DFT results

Task: estimate the PBEsol ΔSCF on r²SCAN+rVV10 geometries result for an N atom (bonded to 2 C and Si) of intact adsorbed SiMe3(NEt2) on Ru(0001) slab with an ordered (2×2) overlayer of O adatoms in threefold hcp positions (¼ monolayer) (coverage 0.99 per nm²) (remark: its lab check passed, but had no case like this; the hole is probably overscreened in this small cell).
Answer: N 1s XPS peak position on a Fermi-referenced binding-energy scale calibrated with one measured line 398.13 eV

Q: What does r²SCAN ΔSCF on r²SCAN+rVV10 geometries give for a surface N atom (bonded to 5 Ti, and to Al of the adsorbate; 0.1 Å above the adsorbate-free surface's top heavy atom) beside intact adsorbed AlMe2Cl on pristine TiN(100) (coverage 0.86 per nm²) (remark: its lab check passed, but had no case like this)?
A: The N 1s XPS peak position on a Fermi-referenced binding-energy scale calibrated with one measured line is 397.22 eV, the N 1s relative binding energy (substrate line set to zero) is 0.00 eV, the ΔBE_initial(N 1s) vs. substrate peak is -0.13 eV and the core-hole screening contribution to the N 1s BE shift relative to the substrate signal is 0.13 eV.

Task: estimate the PBEsol ΔSCF on r²SCAN+rVV10 geometries result for an N atom (in C6H18HfN3; bonded to 2 C and Hf, and to Hf of the surface; one of 2 alike) of reacted Hf(NMe2)4 (split into C6H18HfN3 (on Hf and O) and C2H7N (with H from the slab, with no bond to the surface)) on hydroxylated monoclinic HfO2(-111), with 2.3 terminal OH and 2.3 bridging OH per nm² (coverage 0.76 per nm²) (remark: its lab check passed, but had no case like this; other products may be lower).
Answer: binding energy E_b of the nitrogen 1s level with respect to the vacuum level of the surface without adsorbates (calibrated to one measured line) 403.20 eV

Task: estimate the r²SCAN ΔSCF on r²SCAN+rVV10 geometries result for an N atom (in C10H18HfNO; bonded to 2 C and Hf) of the adsorbed product of the step O-Hf(C5H5)(NMe2)2* + iPrOH → O-Hf(C5H5)(NMe2)(OiPr)* + HNMe2 (earlier: HfCp(NMe2)3 binds at O-H and loses NMe2 as HNMe2) on OH-terminated α-cristobalite SiO2(101) bearing 4.9 single Si–OH groups per square nanometer (coverage 0.61 per nm²) (remark: its lab check passed, but had no case like this; the product may have lower forms).
Answer: binding energy E_b of the nitrogen 1s level with respect to the vacuum level of the surface without adsorbates (calibrated to one measured line) 403.18 eV

Task: estimate the PBEsol ΔSCF on r²SCAN+rVV10 geometries result for an N atom (in C6H18HfN3; bonded to 2 C and Hf; N-C 1.45 Å, N-Hf 2.02 Å) of the adsorbed product of the step N-H* + Hf(NMe2)4 → N-Hf(NMe2)3* + HNMe2 on amorphous Si3N4 (NH2: 4.3 nm⁻², NH: 4.3 nm⁻²) (coverage 0.86 per nm²) (remark: its lab check passed, but had no case like this; one small patch, and a learned potential made the glass; the surface is metastable, as it has a lower form; the product may have lower forms).
Answer: binding energy E_b of the nitrogen 1s level with respect to the vacuum level of the surface without adsorbates (calibrated to one measured line) 402.37 eV and N 1s relative binding energy (substrate line set to zero) 1.20 eV

Q: What does r²SCAN ΔSCF give for an added N atom (bonded to 4 Hf at 2.09 to 2.33 Å; 4.3 Å into the monoclinic HfO2(010) from the electrode's outer plane) at N on O's site (4.3 Å into the monoclinic HfO2(010) from the electrode's outer plane) in a stack of TiN(001)/m-HfO2(010)/TiN(001) stack (remark: atoms' shifts narrowly missed their lab check; one small model of the interface; the stack has a lower, rebuilt form; includes a wider rearrangement of the stack)?
A: The Fermi-level-referenced N 1s binding energy (calibrated with one measured line) is 396.63 eV and the N 1s XPS peak shift on the binding-energy scale, measured from the mean position inside the defect-free electrode is -0.41 eV.

Task: estimate the LAK ΔSCF on r²SCAN geometries result for an N atom (bonded to 6 Ta at 2.17 to 2.30 Å; 3.1 Å from the defect's centre; 2.2 Å into the electrode from the electrode's outer plane) at an N vacancy (4.4 Å into the electrode from the electrode's outer plane) in a stack of metal-insulator-metal stack (amorphous HfO2, TaN(001) electrodes, O excess of 4.8 atoms/nm²) (remark: atoms' shifts narrowly missed their lab check; one small model of the interface; the stack has a lower, rebuilt form).
Answer: Fermi-level-referenced N 1s binding energy (calibrated with one measured line) 398.03 eV and N 1s XPS peak shift on the binding-energy scale, measured from the mean position inside the defect-free electrode 0.06 eV

Task: estimate the r²SCAN ΔSCF on r²SCAN+rVV10 geometries result for an N atom (bonded to 2 C and Si) of intact adsorbed SiH3(NiPr2) on pristine MgO(100) (coverage 0.71 per nm²) (remark: its lab check passed, but had no case like this).
Answer: binding energy E_b of the nitrogen 1s level with respect to the vacuum level of the surface without adsorbates (calibrated to one measured line) 402.31 eV

Task: estimate the PBEsol ΔSCF on r²SCAN+rVV10 geometries result for an N atom (bonded to 2 C and Si, and to Ru of the surface) of intact adsorbed SiH3(NMe2) on pristine RuAl(110) (coverage 1.00 per nm²) (remark: its lab check passed, but had no case like this; at best metastable, as a reacted form is lower).
Answer: N 1s XPS peak position on a Fermi-referenced binding-energy scale calibrated with one measured line 399.66 eV

Task: estimate the r²SCAN ΔSCF on r²SCAN+rVV10 geometries result for an N atom (in C8H22MoN4; bonded to 2 C and Mo, and to W of the surface; N-C 1.44 to 1.46 Å, N-Mo 2.29 Å, N-surface W 2.14 Å; one of 2 alike) of reacted Mo(NMe2)4 (split into C8H22MoN4 (on W) and 2 × H (on W)) on adsorbate-free W(110) (coverage 0.88 per nm²) (remark: its lab check passed, but had no case like this; other products may be lower).
Answer: N 1s XPS peak position on a Fermi-referenced binding-energy scale calibrated with one measured line 397.93 eV

Q: What does PBEsol ΔSCF on r²SCAN+rVV10 geometries give for an N atom (bonded to H and 2 C) of gaseous dimethylamine (HNMe2) (isolated molecule)?
A: The N 1s ionization potential (IP, relative to vacuum, aligned to one experimental line) is 404.96 eV and the ΔE_B(N 1s) relative to N bound to 3 H in NH3(g) is -0.56 eV.

Task: estimate the HSE06 ΔSCF on r²SCAN+rVV10 geometries result for a surface N atom (bonded to 4 Ga; 2.6 Å below the surface's top heavy atom; one of 12 alike) of GaN(0001), with NH2 on three in four of the top Ga atoms and NH3 on the rest (remark: its lab check passed, but had no case like this; the slab has an unscreened polarization field).
Answer: N 1s ionization potential (IP, relative to vacuum, aligned to one experimental line) 401.02 eV

Task: estimate the PBEsol ΔSCF on r²SCAN+rVV10 geometries result for a surface N atom (bonded to 2 H and Al, and to Al of the adsorbate; donating an H bond to N; level with the adsorbate-free surface's top heavy atom) beside the adsorbed product of the step N-H* + N-AlMe2* → (N)2AlMe* + CH4 (earlier: AlMe3 monomer binds at N-H and loses Me as CH4) on AlN(10-10) with one NH2 adsorbed at each top-layer Al site and one H at each top-layer N site (coverage 1.08 per nm²) (remark: its lab check passed, but had no case like this; the product may have lower forms).
Answer: binding energy E_b of the nitrogen 1s level with respect to the vacuum level of the surface without adsorbates (calibrated to one measured line) 402.85 eV and N 1s relative binding energy (substrate line set to zero) 1.91 eV

Task: estimate the HSE06 ΔSCF on r²SCAN+rVV10 geometries result for an N atom (in C4H12NSi; bonded to 2 C and Si) of the adsorbed product of the step Si-H* + SiH2(NEt2)2 → Si-SiH2(NEt2)* + HNEt2 on H/Si(100)-(2×1) (1 ML, one H per dimer atom) (coverage 0.85 per nm²) (remark: its lab check passed, but had no case like this; the product may have lower forms).
Answer: binding energy E_b of the nitrogen 1s level with respect to the vacuum level of the surface without adsorbates (calibrated to one measured line) 402.79 eV

Q: What does RPBE ΔSCF on r²SCAN+rVV10 geometries give for an N atom (bonded to H, and to 3 Si of the surface) of intact adsorbed NH on pristine CoSi2(111) terminated by a complete Si–Co–Si triple layer (coverage 0.91 per nm²) (remark: its lab check passed, but had no case like this; a bond of the surface opens)?
A: The N 1s XPS peak position on a Fermi-referenced binding-energy scale calibrated with one measured line is 398.16 eV.

Task: estimate the PBEsol ΔSCF on r²SCAN+rVV10 geometries result for an N atom (in N2; bonded to N, and to Mo of the surface) of reacted N2O (split into N2 (on Mo) and O (on Mo)) on Mo(110) surface with a 1/2 ML (2×1) oxygen overlayer in threefold sites (coverage 0.89 per nm²) (remark: other products may be lower).
Answer: N 1s XPS peak position on a Fermi-referenced binding-energy scale calibrated with one measured line 400.23 eV